r²SCAN gives tetragonal ZrTi$_2$Pd$_4$Sb$_4$ (I-42m, no. 121) a ⟨q$_{Bader}$⟩(Zr) of 1.69 e, a ⟨q$_{Bader}$⟩(Ti) of 1.49 e, a ⟨q$_{Bader}$⟩(Pd) of -1.00 e and a ⟨q$_{Bader}$⟩(Sb) of -0.16 e. r²SCAN predicts that orthorhombic Na$_3$CrN$_3$ (Cmc2$_1$, no. 36) has an electron effective mass along the c axis of 0.27 m_e, an electron m* (∥ b) of 3.3 m_e and an electron m* (∥ a) of 13 m_e. r2SCAN+U gives monoclinic Ca$_2$MgNpO$_6$ (P2$_1$/c, no. 14) a size of the spin moment per neptunium atom with spin-orbit interaction included of 0.96 μB and a total m$_s$ (with SOC) of 0.95 μB per formula unit. r2SCAN+U predicts that CaLaFeVO6 (P1) has an electron effective mass m* of 3.10 m_e. r²SCAN predicts that monoclinic Tl$_2$AgBiF$_6$ (C2/m, no. 12) has a Bader volume averaged over Tl sites of 29.5 Å3, a Bader volume averaged over Ag sites of 19.3 Å3, a Bader volume averaged over Bi sites of 17.1 Å3 and a Bader volume averaged over F sites of 15.5 Å3. r2SCAN+rVV10 gives triclinic CePdCl$_6$ (P-1, no. 2) a ⟨q$_{Bader}$⟩(Ce) of 2.19 e, a ⟨q$_{Bader}$⟩(Pd) of 0.79 e and a ⟨q$_{Bader}$⟩(Cl) of -0.50 e. r²SCAN predicts that orthorhombic Ti$_3$PdPt$_2$ZnIn$_2$ (Amm2, no. 38) has a Zn 3d electron count per atom (filled states) of 9.9, a centre of gravity of the occupied Zn 3d states with respect to the Fermi energy of -7.36 eV, an In 5s electron count per atom (filled states) of 1.1, a centre of gravity of the occupied In 5s states with respect to the Fermi energy of -6.47 eV, an In 5p electron count per atom (filled states) of 2.5 and a centre of gravity of the occupied In 5p states with respect to the Fermi energy of -3.32 eV. r²SCAN predicts that hexagonal TaCoAl (P-62m, no. 189) has a ħω_p of 1.05 eV, a Fermi velocity v$_F$ (rms) of 2.43 ×10⁵ m/s, a product of electrical resistivity ρ and carrier mean free path λ of 116 ×10⁻¹⁶ Ω m², a lowest plasma frequency ω$_p$ of 0.99 eV, a maximum Drude plasma frequency of 1.08 eV and a figure of merit ρλ along the optimal transport axis of 110 ×10⁻¹⁶ Ω m².